r²SCAN on r²SCAN+rVV10 geometries run on bare, unpassivated (-111) surface of the monoclinic polymorph of HfO2, C atom (bonded to O and W, and to O of the surface) of intact adsorbed W(CO)6, coverage 0.76 per nm² (remark: less sure, as electrons probably drifted into a level that the hole pulls down) finished: net Bader charge of the core-ionized carbon atom, core-hole charge included = 0.37 e, number of electrons gained by the adsorbate on core-hole formation from Bader analysis, which overestimates the charge transfer = 0.70
r2SCAN meta-GGA run on 4H-SiC in P63mc, Be on Si's site next to Ge on Si's site, 4H polytype, charge -2, on the Si site with 4 C at 1.89 to 1.90 Å, atom: C with 2 Si at 1.83 Å, 1 Be at 1.87 Å and 1 Ge at 1.91 Å, 1.9 Å from the defect finished: QTAIM atomic charge of C in the ground state = -2.43 e, change in C Bader charge relative to the perfect crystal = 0.34 e
r²SCAN on r²SCAN+rVV10 geometries run on α-cristobalite SiO2(101) with 4.9 single silanols per nm², C atom (in C5HCuF6O2; bonded to 3 F and C; one of 2 alike) of the adsorbed product of the step O-H* + Cu(hfac)2 → O-Cu(hfac)* + Hhfac, coverage 0.61 per nm² (remark: the product may have lower forms) finished: atoms-in-molecules (AIM) charge on C in the ground state = 1.89 e, net Bader charge of the core-ionized carbon atom, core-hole charge included = 0.91 e, number of electrons gained by the adsorbate on core-hole formation from Bader analysis, which overestimates the charge transfer = 0.18
r²SCAN on r²SCAN+rVV10 geometries run on pristine TiN (100) facet, C atom (in C4H10N; bonded to 3 H and C; one of 3 alike) of the adsorbed product of the step SiH2(NHtBu)2 → SiH2(NHtBu)* + NHtBu*, coverage 0.86 per nm² (remark: the program warned about the relaxation's electronic state; the product may have lower forms) finished: atoms-in-molecules (AIM) charge on C in the ground state = 0.06 e, range (max − min) of C 1s shifts over like atoms in the initial-state approximation = 0.26 eV
r²SCAN on r²SCAN+rVV10 geometries run on clean Pd(111), C atom (in CH3; bonded to 3 H, and to Pd of the surface; one of 2 alike) of reacted GaMe3 (split into CH3Ga (on Pd) and 2 × CH3 (on Pd)), coverage 0.95 per nm² (remark: other products may be lower) finished: atoms-in-molecules (AIM) charge on C in the ground state = -0.18 e, net Bader charge of the core-ionized carbon atom, core-hole charge included = -1.08 e, number of electrons gained by the adsorbate on core-hole formation from Bader analysis, which overestimates the charge transfer = 0.81
r²SCAN on r²SCAN+rVV10 geometries run on ruthenium (0001) bearing a complete H adlayer in the fcc positions, C atom (in C8H22N2Si; bonded to 3 H and C; C-C 1.52 Å; one of 5 alike) of reacted SiH2(NHtBu)2 (turned into C8H23N2Si (with H from the slab, on Ru)), coverage 0.63 per nm² (remark: other products may be lower) finished: atoms-in-molecules (AIM) charge on C in the ground state = 0.03 e, range (max − min) of C 1s shifts over like atoms in the initial-state approximation = 0.54 eV